NH3(ads) → NH2(ads) + H(ads) on Ir(111) at a F precoverage of 7.8 nm⁻², lateral cell area: 1.03 nm² by harmonic transition-state theory on RPBE//rev-vdW-DF2 => log10 of the forward rate constant in s⁻¹ (200 °C) -7.3, log10 of the forward rate constant in s⁻¹ (300 °C) -3.7, log10 of the forward rate constant in s⁻¹ (400 °C) -1.1, log10 of the backward rate constant in s⁻¹ (300 °C, per site at unit coverages) 6.5
hexagonal Pd2Si (dipalladium silicide) [P-62m] by RPBE (remark: not checked against measurements; the crystal distorts easily, so it may depend on the cell; may depend on the cell's size) => Si Frenkel pair formation energy (defects far apart) 1.86 eV